1. Zr5TiN6 (C2/m), Hf_{Zr} (site 1 of 3), on 1 of 15 sublattice sites: r2SCAN+SOC density of states N(E) averaged over approximately E_F ± 0.4 eV 0.372 states/eV per atom
2. Hf6SiBi2 (P31m), Va_{Hf}^{0} (11-fold site), 27-atom supercell: r2SCAN density of states N(E) averaged over approximately E_F ± 0.4 eV 0.400 states/eV per atom
3. MgTiCu4In2 (P4/mmm), Sc substituting for Ti, 1 in 4: PBEsol density of states N(E) averaged over approximately E_F ± 0.4 eV 0.347 states/eV per atom
4. Fe4Al3B2 (P4/mmm): OFR2 density of states N(E) averaged over approximately E_F ± 0.4 eV 0.485 states/eV per atom
5. Ru2Rh3Co5 (P3m1): PBEsol density of states N(E) averaged over approximately E_F ± 0.4 eV 1.199 states/eV per atom, near-E_F spin polarization -8.57 %, maximum local spin moment 1.773 μB
6. Sc3In5 (Cmmm), Al_{In} (site 3 of 3), on 1 of 20 sublattice sites: optPBE-vdW density of states N(E) averaged over approximately E_F ± 0.4 eV 0.652 states/eV per atom
7. TiMo2Si2C5 (P3m1), Va_{C}^{0} (site 2 of 5), 40-atom supercell: LDA density of states N(E) averaged over approximately E_F ± 0.4 eV 0.492 states/eV per atom
8. La4FeCuCo2Ge8 (Cm): LDA density of states N(E) averaged over approximately E_F ± 0.4 eV 0.582 states/eV per atom
9. CuAl2O4 (copper(II) aluminate) (Fd-3m): optB88-vdW density of states N(E) averaged over approximately E_F ± 0.4 eV 0.499 states/eV per atom, near-E_F spin polarization -63.36 %, maximum local spin moment 0.615 μB
10. Au6Zn8Ga (R-3): HSE06 density of states N(E) averaged over approximately E_F ± 0.4 eV 0.225 states/eV per atom
11. D022 VAl3 (I4/mmm), Rh substituting for Al (site 2 of 2), 1 in 27: r2SCAN density of states N(E) averaged over approximately E_F ± 0.4 eV 0.459 states/eV per atom
12. Sr6Ga9Al14Zn (C222): r2SCAN density of states N(E) averaged over approximately E_F ± 0.4 eV 0.227 states/eV per atom
13. Au3In4 (I-43d), Hg_{Au}, on 1 of 12 sublattice sites: HISS density of states N(E) averaged over approximately E_F ± 0.4 eV 0.265 states/eV per atom
14. Ti7MoC4 (R3m), Va_{C}^{0} (next to 6 Ti), 24-atom supercell: PBEsol density of states N(E) averaged over approximately E_F ± 0.4 eV 0.795 states/eV per atom
15. Cu5Sn (F-43m), neutral Cu vacancy (6-fold site), 24-atom cell: r2SCAN density of states N(E) averaged over approximately E_F ± 0.4 eV 0.386 states/eV per atom
16. TaW4Si10 (I4/mmm), Re substituting for W (site 1 of 2), 12.5% Re: optB88-vdW density of states N(E) averaged over approximately E_F ± 0.4 eV 0.175 states/eV per atom